We ran r2SCAN on AuGeSe in Pca21, #29 and found that its C_abs/V of a small sphere in water (400–700 nm) is 14 μm²/μm³ and its C_abs/V of a small sphere in water (700–1350 nm) is 5.0 μm²/μm³.
We ran r2SCAN on intermetallic Y3Ag2Sn4 in C2/m, #12 and found that its C_abs/V of a small sphere in water (400–700 nm) is 12 μm²/μm³ and its C_abs/V of a small sphere in water (700–1350 nm) is 5.0 μm²/μm³.
When intermetallic Pt6ZnGa in P4/mmm, #123 is calculated with r2SCAN, the C_abs/V of a small sphere in water (400–700 nm) is 11 μm²/μm³ and the C_abs/V of a small sphere in water (700–1350 nm) is 4.8 μm²/μm³.
We ran r2SCAN on La4Ge2C in Cmce, #64 and found that its C_abs/V of a small sphere in water (400–700 nm) is 14 μm²/μm³ and its C_abs/V of a small sphere in water (700–1350 nm) is 5.5 μm²/μm³.
We ran r2SCAN on intermetallic La3PtCu3 in Imm2, #44 and found that its C_abs/V of a small sphere in water (400–700 nm) is 22 μm²/μm³ and its C_abs/V of a small sphere in water (700–1350 nm) is 5.4 μm²/μm³.
When Ni2RhTe4 (nickel rhodium telluride) in Imma, #74 is calculated with r2SCAN, the C_abs/V of a small sphere in water (400–700 nm) is 19 μm²/μm³ and the C_abs/V of a small sphere in water (700–1350 nm) is 6.0 μm²/μm³.
We ran r2SCAN on intermetallic Ir4ZnAl3 in R-3m, #166 and found that its C_abs/V of a small sphere in water (400–700 nm) is 17 μm²/μm³ and its C_abs/V of a small sphere in water (700–1350 nm) is 8.2 μm²/μm³.
When intermetallic Y3Mg3Zn2Ga in P-62m, #189 is calculated with r2SCAN, the C_abs/V of a small sphere in water (400–700 nm) is 20 μm²/μm³ and the C_abs/V of a small sphere in water (700–1350 nm) is 4.8 μm²/μm³.